Crystal, Space group, Case, Method, Remark, Result
CHCHCHCHCH adsorbed on Si-terminated C49-TiSi2(021) (axes a < c < b), -, -, r²SCAN+rVV10//rev-vdW-DF2, the same calculation in rev-vdW-DF2 missed its lab check, formation energy with CH₄(g) and H₂(g) as reference states 5.76 eV
Me-amd adsorbed on Al/Ni-terminated NiAl(110), -, "Me-amd: N,N'-dimethylacetamidinate", rev-vdW-DF2, -, "d_min(N–Al), adsorbate N to surface Al 1.97 Å; length of the longest C-N bond within the adsorbed species 1.47 Å; length of the C–C bond in the adsorbed state 1.51 Å"
aluminum, "Fm3̄m, cubic", "cleavage along a (111) plane doped with Ca at Al sites, 3.63 Ca atoms/nm² (1 per 4 primitive surface cells), charge-neutral supercell, cleaved between atomic layers 2.30 Å apart", DFT (r2SCAN), -, tensile stress across the cleavage plane when rigidly opened by 0.25 Å 9.30 GPa; tensile stress across the cleavage plane when rigidly opened by 0.45 Å 11.5 GPa; tensile stress across the cleavage plane when rigidly opened by 0.49 Å 11.6 GPa; tensile stress across the cleavage plane when rigidly opened by 0.65 Å 11.0 GPa; tensile stress across the cleavage plane when rigidly opened by 0.9 Å 9.25 GPa; tensile stress across the cleavage plane when rigidly opened by 1.4 Å 5.53 GPa
Si(110) surface with each topmost Si atom bonded to one H atom, -, "etch step (*Si)(*SiH)2SiH + HBr(g) → (*Si)(*SiH)SiHBr + *SiH2 (HBr breaking the Si-Si chain bond), simulation box with 1.25 nm² in-plane area", HSE06-D3(BJ)//r²SCAN+rVV10 with a CCSD(T) cluster correction, r2SCAN+rVV10 missed its lab check on barriers, forward barrier from the adsorbed state 1.86 eV; transition-state energy minus the sum of the isolated reactant energies 1.70 eV; reverse barrier height 1.64 eV; effective barrier (largest energy rise from an earlier to a later state along the pathway) 1.86 eV
SiCl₃ on the Si-terminated (110) surface of Mo₅Si₃, -, -, RPBE//rev-vdW-DF2, "the same calculation in rev-vdW-DF2 missed its lab check; some starts fell apart, so it may be short-lived", "formation energy relative to HCl(g), SiH₄(g) and H₂(g) -2.25 eV"
gas-phase dissociative electron attachment e⁻ + MgCpBr → MgBr + Cp⁻, -, -, ωB97M-V//ωB97X-D3(BJ), not checked against measurements, thermodynamic threshold energy at 0 K 1.84 eV
unsupported 5-cation-layer HfO₂ (100) slab cleaved from the centrosymmetric orthorhombic Pbcn phase, -, "4.9 x 5.7 x 5.2 Å reference cell for hkl, uncovered surfaces", r²SCAN+rVV10, not checked against measurements, "surface stress f along the 5.20 Å cell axis (f > 0 for tension) -3.99 N/m; transverse surface stress (90° to the 5.20 Å cell axis, tensile > 0) -0.74 N/m; magnitude of the surface stress f_xy (x along the 5.20 Å cell edge) 0.00 N/m"
amorphous 1:3:2 indium-gallium-zinc oxide, -, "Ga atom (bonded to 4 O; 2.75 Å from the defect) at interstitial H (charge -1; as a hydroxyl; nearest metals Ga at 2.4 Å, Ga at 2.5 Å, Ga at 2.5 Å, Ga at 2.7 Å and In at 3.3 Å)", HSE06 on r²SCAN geometries, "such values missed their lab check; a learned potential made the glass; it may ionize in a larger cell; metals trap two of the electrons, and in HSE06 such forms are almost never as stable as charge +1", nuclear quadrupole coupling constant C_Q of ⁷¹Ga 17.3 MHz
gas-phase reaction Al(EtCp)Cl2 → AlCl2 + EtCp, -, -, a collision-limit estimate on r²SCAN-D4//PBE0-D3(BJ) with Lindemann falloff, not checked against measurements, "log k upper limit (base 10, k in s⁻¹) at 300 °C and 100 Pa N₂ -8.7"
TiN(100) (clean surface), -, "tricarbonyl(2,3-dimethylbutadiene)ruthenium adsorbed on a full inhibitor layer of acetylacetone (enol) (bound by Hacac → C5H7O2* + ½ H2; 3.4 per nm²), less one molecule per cell,, 1.78 nm² of surface per supercell", optB88-vdW//r²SCAN+rVV10, not checked against measurements; its electronic state is in doubt, molecular adsorption energy (negative if bound) -0.60 eV
solid Hf(C8H13O3)4 (C8H13O3 has SMILES CC([O-])=CC(=O)OC(C)(C)C), -, "molecular crystal, space group I41/a, Z = 2 in the primitive cell, hypothetical structure based on the Zr analogue", rev-vdW-DF2, this method missed its lab check on differences between like compounds, change in zero-point vibrational energy (ZPVE) upon sublimation -5.4 kJ mol⁻¹
"freestanding (112̄0)-oriented α-Ga₂O₃ (corundum structure, R3̄c) film 6 cation layers thick", -, "hkl in the 5.0 × 5.0 × 13.4 Å cell setting, 2 HF/39 Å² adsorbed on each face", r²SCAN+rVV10, not checked against measurements, "effective coordination number (ECN) in cation layer 1 from the surface, top and bottom averaged 5.2; effective coordination number (ECN) in cation layer 2 from the surface, top and bottom averaged 5.6; effective coordination number (ECN) in cation layer 3 from the surface, top and bottom averaged 5.7"
amorphous 4:2:3 indium-gallium-zinc oxide, -, "O atom (bonded to 2 In and 1 Zn; 2.98 Å from the defect) at interstitial H (charge +1; as a hydroxyl; nearest metals Zn at 2.4 Å, In at 2.5 Å, Zn at 2.6 Å, In at 2.7 Å and Ga at 3.0 Å)", HSE06 on r²SCAN geometries, such values missed their lab check; a learned potential made the glass, C_Q (e²qQ/h) of ¹⁷O 4.36 MHz
amorphous 2:1:1 indium-gallium-zinc oxide, -, "In atom (bonded to 5 O; 3.88 Å from the defect) at an O vacancy (charge +2; the missing O was bonded to 1 In, 1 Ga and 2 Zn; nearest metals Zn at 1.9 Å, In at 2.4 Å, Zn at 2.8 Å, Ga at 2.8 Å and Ga at 3.6 Å)", DFT (r2SCAN), "not checked against measurements; a learned potential made the glass; includes a lasting rearrangement of the glass; without the cell's charged background, about 0.2 eV higher per unit of positive charge; with the core hole its sign may differ", "initial-state ΔBE(In 1s) vs. the In mean in the defect-free film 0.19 eV; ΔE_B(In 1s, initial state) with respect to the same site in the defect-free cell 0.23 eV"
single Ir adatom at a triangular-microfacet step edge (B step) on the (111) face of Rh, -, -, r²SCAN+rVV10, "this method missed its lab check on metal adatoms; the adatom is metastable, as it's lower once it enters or rearranges the surface; the slab's magnetism may be an artefact", "adatom binding energy at the foot of the step, relative to the free atom (negative if bound) -6.387 eV"
InGaZnO₄ in the amorphous state, -, "O atom (bonded to 3 In; 3.61 Å from the defect) at an O vacancy (charge +2; the missing O was bonded to 2 In and 1 Ga; nearest metals Ga at 2.4 Å, In at 2.5 Å, In at 2.5 Å, Ga at 3.0 Å and Zn at 3.1 Å)", DFT (r2SCAN), such values missed their lab check; a learned potential made the glass, C_Q (e²qQ/h) of ¹⁷O 5.16 MHz; quadrupolar asymmetry 0.34
pristine MgO (100) facet, -, "C atom (bonded to H and 2 C; one of 5 alike) of intact adsorbed aniline, surface coverage 0.71 nm⁻²", r²SCAN+rVV10, -, C-H bond distance 1.09 Å; C-C bond distance 1.39 Å; height above the topmost non-hydrogen atom of the adsorbate-free surface 3.0 Å
pristine RuAl (110) facet, -, "F atom (bonded to W, and to Al of the surface; F-W 2.18 Å, F-surface Al 1.86 Å; one of 2 alike) of intact adsorbed WF6, surface coverage 1.00 nm⁻²", RPBE ΔSCF on r²SCAN+rVV10 geometries, "not checked against measurements; partly dissociated, with a bond stretched by over 18%; at best metastable, as a reacted form is lower", "chemical shift of the fluorine 1s binding energy relative to fluorine bonded to tungsten in WF₆ vapour, corrected by adding the work function of the adsorbate-free surface -4.07 eV"
gas-phase dissociation MoCl(PMe3) → Mo(PMe3) + Cl, -, -, r²SCAN-D4//ωB97X-D3(BJ), not checked against measurements; a ground state's spin is unsure, ΔE_diss(0 K) 5.02 eV
α-cristobalite SiO2(101) with 4.9 Si-H per nm², -, "reaction HfCl4 → HfCl3* + Cl* (opening one of the surface's Si-O bonds), 1.63 nm² cell", rev-vdW-DF2//r²SCAN+rVV10, not checked against measurements, energy of the adsorbed products relative to the separated reactants 0.75 eV
"amorphous Si₂N₂O substrate exposing 1.7 NH₂, 3.4 OH and 3.4 NH sites per square nanometer", -, "reaction Ge2H6 → Ge2H5* + H* (with the H going to the surface's N or O, opening one of the surface's Si-N bonds), 1.18 nm² of surface per supercell", r²SCAN+rVV10, its edge-sharing tetrahedra may be unusually reactive; one patch of a glass that a learned potential made; the slab has a lower form, "length of the H-N bond created by the reaction, measured in the product 1.01 Å; length of the Ge-Si bond created by the reaction, measured in the product 2.39 Å"
tantalum arsenide, "I4₁md, tetragonal", "freestanding 1.01-nm-diameter nanowire oriented along the [100] direction, 16 atoms per unit cell, composition Ta₈As₈", DFT (r2SCAN), partly reconstructed from the ideal cut, Fermi-level DOS per atom 0.526 states/(eV atom)
H interstitial in amorphous In-Ga-Zn-O (In:Ga:Zn = 5:1:3), -, "168-atom supercell, sample 4", HSE06 (relaxed in HSE06), a learned potential made the glass; not checked against measurements; the RPA puts such levels lower in energy, "depth of the (+1/-1) level below the conduction band edge with each charge state at its most stable site and only the hydride counted at -1 -1.14 eV; defect level +1/-1 below E_C (positive = below the CBM), with each charge state at its minimum-energy site -0.84 eV"
amorphous In-Ga-Zn oxide (In:Ga:Zn = 4:1:1), -, "In atom (neighbours O at 2.05, 2.12, 2.14 and 2.32 Å; nearest metal Zn at 3.21 Å; 1.99 Å from the defect) with the most spin in its sphere at an O vacancy (charge +1; the missing O was bonded to 3 In and 1 Zn; nearest metals In at 2.0 Å, In at 2.3 Å, Zn at 2.4 Å, In at 2.4 Å and Zn at 3.2 Å)", LAK on r²SCAN geometries, a learned potential made the glass; it may ionize in a larger cell; this form is never the stable one in HSE06, s-orbital spin population in the atom's PAW sphere 0.094 electrons; p component of the local spin magnetization in the PAW sphere 0.079 electrons; local d spin magnetization in the PAW sphere 0.005 electrons